DFT results

Formula  Space group  Case  Theory  Remark  Result
wurtzite AlN with Sc on 50% of the cation sites  -  stress-free, one quasi-random Al24Sc24N48 cell, single domain  DFT-r2SCAN  -  d<sub>33</sub> 94.8 pm/V; d<sub>31</sub> -31.5 pm/V; d<sub>15</sub> -1.1 pm/V; clamped-film piezoelectric coefficient d33,f along c 27.71 pm/V
HCl-treated amorphous HfO<sub>2</sub> with 1.7 HCl/nm² adsorbed on a surface that started with 6.7 OH/nm²  -  reaction HCl(g) → HCl(surface, split or whole), A = 1.20 nm² per surface cell  RPBE//r2SCAN+rVV10  not checked against measurements; one patch of a glass that a learned potential made  avg. reaction energy, zero to current coverage -0.76 eV; avg. reaction energy, initial coverage 0.8 nm⁻², final coverage as stated -0.99 eV
Si  -  pair made of substitutional Pt and O at an interstitial site (Pt<sub>Si</sub>–O<sub>i</sub>), charge -1, spin 1/2, about Cs symmetry, nucleus: Si with 4 Si at 2.32 to 2.37 Å, 3.86 Å from the atom with the most spin, mean of 2 alike  PBEsol on HSE06 geometries  not a gapped ground state in this method; sensitive to the k-mesh; the isotropic part lacks core polarization  isotropic hyperfine interaction with the ²⁹Si nucleus -17.7 MHz; anisotropic HF interaction constant b for ²⁹Si (defined by A∥ = a + 2b) -1.48 MHz
bare Pt(111)  -  one impact of a neutral 6.8 eV Xe atom, incident at 30° from the normal, on a line that passes 1.34 Å from Pt at the top and 1.09 Å from Pt at the top, slab at 0 K  r2SCAN molecular dynamics  not checked against measurements; one trajectory, not a mean  final kinetic energy of the scattered Xe atom 3.42 eV; E<sub>out</sub>/E<sub>in</sub> for reflected Xe 50.3 %; angle between the outgoing direction of the reflected Xe and the surface normal 56 degrees; total scattering angle of reflected Xe with respect to the incident beam direction 95 degrees
isolated system of one neutral oxygen atom and one neutral chromium atom  -  putative electronic ground state  scalar-relativistic r2SCAN  -  HOMO level at 0.125 Å separation -3.74 eV; HOMO level at 0.15 Å separation -3.68 eV; HOMO level at 0.2 Å separation -3.66 eV; HOMO level at 0.25 Å separation -3.77 eV; HOMO level at 0.3 Å separation -4.00 eV; HOMO level at 0.35 Å separation -4.11 eV
gaseous MoCp(CO)2  -  name: dicarbonyl(cyclopentadienyl)molybdenum  ωB97M-V without VV10//ωB97X-D3(BJ)  not checked against measurements  rotationally averaged electronic polarisability in the static limit 18.6 Å^3
amorphous InGaZnO_x (In/Ga/Zn molar ratio 1/1/2)  -  O atom (bonded to 2 Ga and 1 Zn; 2.76 Å from the defect) at interstitial H (charge -1; as H on metal; nearest metals Zn at 1.7 Å, Zn at 1.7 Å, Ga at 2.5 Å, Zn at 3.0 Å and Ga at 3.2 Å)  DFT-r2SCAN  not checked against measurements; a learned potential made the glass; usually not the lowest form at this charge; without the cell's charged background, about 0.2 eV higher per unit of positive charge; with the core hole its sign may differ  initial-state O 1s core-level shift (CLS) from the mean O binding energy in the defect-free film -0.20 eV; initial-state ΔBE(O 1s) vs. the same atom without the defect -0.13 eV
amorphous InGaZnO_x (In/Ga/Zn molar ratio 1/2/1)  -  O atom (bonded to 1 In and 2 Ga; 1.82 Å from the defect) at interstitial H (charge -1; as a hydroxyl; nearest metals Ga at 2.5 Å, Ga at 2.6 Å, Zn at 2.6 Å, In at 2.8 Å and Ga at 2.8 Å)  HSE06 on r2SCAN geometries  such values missed their lab check; a learned potential made the glass; it may ionize in a larger cell; metals trap two of the electrons, and in HSE06 such forms are almost never as stable as charge +1  NQCC C_Q for ¹⁷O 4.19 MHz
rearranged form of amorphous SiO2 with F  -  one impact of a neutral 5 eV F atom, incident along the normal, aimed at a point 0.1 Å from the highest Si atom, on a line that passes 0.89 Å from F 0.8 Å above the top and 0.10 Å from Si 0.4 Å below the top, slab at 0 K  r2SCAN molecular dynamics  one trajectory, not a mean; a learned potential made the glass  highest single-atom fluorine recoil energy in the target 2.56 eV
the second transition state in the aqueous cleavage of the Si-O bond of SiF3-OSi(OSiH3)3 (a cluster model of SiO2) by OH⁻  -  3 further explicit waters, etchant at 1 mol/L, associative path; at this point: Si-O forms  ωB97M-V/SMD//B3LYP-D4  -  Wiberg bond order between the central Si and the leaving O 0.59; central Si atomic charge (IAO) 1.98 e; leaving-oxygen IAO charge -1.02 e; WBI(Si–O, forming) 0.07
Cu  #225  interstitial-interstitial C–N complex, supercell with 108 lattice sites  DFT-r2SCAN  not checked against measurements  E<sub>b</sub> of the most stable configuration found (E<sub>b</sub> > 0 for attraction) 0.141 eV
α-AlF<sub>3</sub>  -  As substitutional on Al (As<sub>Al</sub>)  DFT-r2SCAN  -  As site-projected magnetic moment inside the PAW augmentation sphere, defect charge -3 0.42 μ_B
isolated system of one neutral phosphorus atom and one neutral barium atom  -  spin-polarized (unrestricted), lowest state found  scalar-relativistic CCSD(T)  unlike r2SCAN's  number of unpaired electrons (n<sub>α</sub> − n<sub>β</sub>) at r = 0.35 Å 3; number of unpaired electrons (n<sub>α</sub> − n<sub>β</sub>) at r = 1 Å 1
fcc Cu(111) / 3 atomic planes of Ta-terminated WC-type TaN(0001) / fcc Cu(111) junction  -  stack listed bottom to top, 4:3:4 surface unit cells, maximum strain 0.4%, twist between close-packed rows of successive crystals 30° then 30°, leads twinned  RPBE  the same calculation in r2SCAN missed its lab check; an idealized interface  W<sub>ad</sub> between the TaN and the upper Cu 3.21 J/m^2
CoSi2  Fm-3m  free-standing 0.51 nm thick (111) film, 5 atomic layers, both faces Si-terminated and cut 1.53 Å above the next Si layer  DFT-r2SCAN  this method missed its lab check on elements' work functions  WF 5.71 eV
amorphous GaZnO_x (Ga/Zn = 1/1)  -  O atom (bonded to 2 Ga and 1 Zn; to 2 Ga and 2 Zn without the defect; 3.59 Å from the defect) at interstitial H (charge -1; as a hydroxyl; nearest metals Ga at 2.4 Å, Zn at 2.4 Å, Ga at 2.7 Å, Ga at 2.8 Å and Ga at 2.8 Å)  DFT-r2SCAN  not checked against measurements; a learned potential made the glass; metals trap two of the electrons, and in HSE06 such forms are almost never as stable as charge +1; includes a lasting rearrangement of the glass; without the cell's charged background, about 0.2 eV higher per unit of positive charge; with the core hole its sign may differ  initial-state O 1s core-level shift (CLS) from the mean O binding energy in the defect-free film 0.17 eV; initial-state ΔBE(O 1s) vs. the same atom without the defect -0.53 eV
Na on Sn's site in free-standing monolayer 1T-SnS2  -  -  DFT-HSE06  the same atoms are lower as another defect; such sites, shapes and spins missed their lab check  total spin moment, charge state -2 1 μ_B
the gas-phase reaction Sn(NEtMe)4 + NH3 → Sn(NH2)(NEtMe)3 + HNEtMe  -  -  r2SCAN-D4//PBE0-D3(BJ)  not checked against measurements; the barrier from the reactants' complex may be much higher  ΔH‡ (298 K), one step, relative to separated reactants 19.4 kJ/mol
gas-phase ion-pair formation e⁻ + PPhCl2 → PPhCl⁺ + Cl⁻ + e⁻  -  -  ωB97M-V//ωB97X-D3(BJ)  not checked against measurements  thermochemical threshold at 0 K 7.16 eV
the reaction MoOCl4(g) + 5/3 Si3H8(g) → MoSi2(s) + 2 SiCl2(g) + SiO(g) + 20/3 H2(g)  -  -  rev-vdW-DF2  this method missed its lab check, putting depositions too far uphill  reaction energy (electronic) -0.37 eV; Gibbs free energy of reaction at 200 °C and 1 bar partial pressure of each gas -4.60 eV; Gibbs free energy of reaction at 300 °C and 1 bar partial pressure of each gas -5.39 eV; Gibbs free energy of reaction at 400 °C and 1 bar partial pressure of each gas -6.18 eV
CCHCH(C)O* → CCHCHO* + C* on Ru(0001)  -  -  RPBE//rev-vdW-DF2  not checked against measurements  reaction energy at infinite separation of the adsorbed species -0.89 eV
cyclo[CH(SiCl<sub>3</sub>)CHCHCHCH]* → cyclo[CH(SiCl<sub>2</sub>)CHCHCHCH]* + Cl* on the Si-terminated (111) surface of NiSi<sub>2</sub>  -  -  rev-vdW-DF2  -  Cl-Si bond length in the transition state (breaking bond) 2.38 Å; abs(ν<sub>imag</sub>) at the TS, rigid slab 146 1/cm; net charge on the adsorbate at the saddle point (Bader partitioning) -1.33 e; zero-point energy correction to the forward activation energy -0.03 eV
gas-phase dissociation GeH2Et⁻ → GeH2 + C2H5⁻  -  -  ωB97M-V//ωB97X-D3(BJ)  not checked against measurements  D(0 K) 3.65 eV
α-Al<sub>2</sub>O<sub>3</sub>  -  Ga substitutional on Al (Ga<sub>Al</sub>), charge -1, spin 1/2, about C3 symmetry, nucleus: Al with 6 O at 1.81 to 1.99 Å, 3.67 Å from the atom with the most spin, mean of 3 alike  r2SCAN on HSE06 geometries  this charge is never the stable one; the isotropic part lacks core polarization  isotropic ²⁷Al HFCC 9.97 MHz; ²⁷Al dipolar hyperfine coupling b (A<sub>∥</sub> = a<sub>iso</sub> + 2b) 0.37 MHz